Computed values

According to HLE17, the (101) tetragonal Pb2Lu surface (space group I4/mmm, tetragonal) (10.9 Å film) has an electron work function of 4.2 eV.
According to r2SCAN+D3(BJ), a sheet of NbMoSe4 (space group C2/m) (2 layers) has an electron work function of 5.7 eV.
According to PBEsol, the (110) surface of V4MoIr5 (space group P4/mmm) (3.9 Å film) has an electron work function of 4.7 eV.
According to optPBE-vdW, the (110) cubic Co2TiSc surface (space group Fm-3m, cubic) (6.4 Å film) has an electron work function of 4.1 eV.